Simulation summary

SCAN gives ZrGe in Pnma (at 2 GPa) a theoretical band gap E$_g$ of 0.00 eV. Measurements on ZrGe (Pnma) at ambient pressure find a band gap of 0 eV (metallic, no gap).

r²SCAN+rVV10 predicts that TaMoCo3Ni3 in Amm2 (remark: doubtful: it includes the strain energy of another functional's geometry) has a formation enthalpy of -0.08 eV/atom.

WC gives HfNb$_2$P in Cmcm (biaxially strained by +4.5% in the (001) plane) a DOS within ~0.2 eV of E$_F$ of 0.460 states/eV per atom.

r2SCAN meta-GGA predicts that Ni$_3$Ag$_3$Sn$_2$ in P4mm (biaxially strained by -1.2% in the (001) plane) has a strain perpendicular to the (001) plane of 2.509 %.

RPA@r²SCAN predicts that HfH2S2 in C2/m has a formation enthalpy of -1.08 eV/atom.

WC predicts that Ba3ZnP2O in P4/mmm (remark: doubtful: it includes the strain energy of another functional's geometry) has a formation enthalpy of -1.22 eV/atom.

HSE06 hybrid DFT gives Rb2TeSeS4 in P1 (+2.4% uniaxial strain along [001], other dimensions held) a mean nearest-neighbour (NN) spacing of 2.463 angstrom, a shortest Te nearest-neighbour distance of 2.585 angstrom and a longest Te bond length in the first coordination shell of 2.840 angstrom.

r2SCAN meta-GGA predicts that Zr$_3$W$_2$ in I4/mmm has a density of 10.74 g cm⁻³, a mean nearest-neighbour (NN) spacing of 2.852 angstrom, an a-axis lattice constant of 3.390 angstrom, a c lattice constant of 17.25 angstrom and a mean first-shell distance at the Zr site of 3.141 angstrom.

DFT-LDA gives 2H-niobium disulphide (+0.75% strain applied along the [1$\bar{1}$00] axis) a DOS within ~0.2 eV of E$_F$ of 0.868 states/eV per atom, a strain-induced change in total energy of 0.660 meV per atom and a σ$_{uniaxial}$ (tensile > 0) of 1.348 GPa.

HSE06 hybrid DFT gives RbNa2AgO2 in I4/mmm a theoretical E$_g$^dir of 3.604 eV.

r2SCAN meta-GGA gives MnFe$_7$ in I4/mmm a net magnetization of 2.06 μB/atom.

AM05 predicts that Pt$_2$Co$_3$Si$_4$ in P3m1 has a theoretical band gap E$_g$ of 0.00 eV.

HSE06 hybrid DFT predicts that PbCdSe2 in P3m1 (at 6 GPa) has an electron band mass of 0.69 m₀.

DFT (PBEsol) gives MgO$_4$ in P2/m an atomic volume of 11.5 Å3/atom.

r2SCAN meta-GGA predicts that Ta$_5$Cr$_2$ in R$\bar{3}$m (biaxially strained by +1.5% in the (0001) plane) has a strain perpendicular to the (0001) plane of -1.323 %.

PBEsol0 predicts that Pb$_5$Se$_4$Te in R3m has a theoretical band gap E$_g$ of 1.74 eV.

r2SCAN meta-GGA predicts that AcLaTl$_2$Te$_3$Se in C2/m has a m$_h$* (harmonic average over directions) of 0.317 m₀.

MACE-MPA-0 (machine-learned potential) gives Sc$_3$S in Cmcm (uniaxially strained by +3% along [010], zero transverse strain) a strain-induced change in total energy of 4.848 meV per atom and a σ$_{uniaxial}$ (tensile > 0) of 2.562 GPa.

rev-vdW-DF2 predicts that In$_3$GaSe$_3$S in Cm (biaxially strained by -1% in the (100) plane) has a m$_h$* (harmonic average over directions) of 0.179 m₀, a strain-induced change in total energy of 1.545 meV per atom and an avg. in-plane stress (+ = tension) of -0.854 GPa.

HSE06 hybrid DFT predicts that Mg$_3$Cd$_2$ZnSe$_6$ in P3m1 has an atomic volume of 26.7 Å3/atom.

MACE-MPA-0 (machine-learned potential) gives SnGe$_4$Se$_3$Te$_2$ in I4mm an atomic volume of 26.1 Å3/atom.

MS1 gives RaSnCl$_6$ in R$\bar{3}$ an atomic volume of 28.5 Å3/atom.

r2SCAN meta-GGA predicts that Sc$_5$AsO$_4$ in Immm has a formation enthalpy of -2.61 eV/atom.

PET-OMat-S (machine-learned potential) gives Cu$_3$Ag$_2$Sn in Amm2 an atomic volume of 15.7 Å3/atom.

Stillinger-Weber (force field) predicts that 9R-zinc(II) sulfide in R3m has a G$_{VRH}$ of 22.19 GPa, a Hill Young's modulus E$_H$ of 60.89 GPa, an elastic modulus C$_{11}$ of 111.1 GPa, an elastic modulus C$_{12}$ of 64.98 GPa, an elastic modulus C$_{13}$ of 62.96 GPa and an elastic modulus C$_{33}$ of 110.8 GPa. In experiments on ZnS (phase not stated), the Young's modulus is 75 GPa (CVD material). In experiments on ZnS (sphalerite, F-43m), the shear modulus is 31.5 GPa (298 K, isotropic average).

r2SCAN meta-GGA predicts that Sc4GeTe3 in Cmmm (Immm order with 42% unlike pairs) has a DOS within ~0.4 eV of E$_F$ of 0.489 states/eV per atom and a ΔE vs. Cmmm order of -0.001 meV per atom.

MACE-MPA-0 (machine-learned potential) gives V2Ni3Pd3 in Fmmm a lowest q = 0 optical phonon frequency ν$_{opt}$ (minus sign if imaginary) of 36.77 1/cm.

mBEEF gives PbMn$_4$Se$_2$Te$_3$ in I$\bar{4}$m2 a net magnetization of 2.00 μB/atom.

RPA@r²SCAN gives CuH$_2$OCl in Pmma (remark: doubtful: it includes the strain energy of another functional's geometry) a formation enthalpy of -0.76 eV/atom.

r2SCAN meta-GGA gives InGaSTe in Ima2 (at 3 GPa) an atomic volume of 25.2 Å3/atom.

r2SCAN meta-GGA gives Ta$_6$HgAu in P4/mmm a DOS within ~0.4 eV of E$_F$ of 0.765 states/eV per atom.

SevenNet-0 (machine-learned potential) predicts that MgY$_2$SiN$_4$ in I$\bar{4}$2m (remark: without LO-TO splitting) has a highest optical phonon frequency at Γ of 696 1/cm.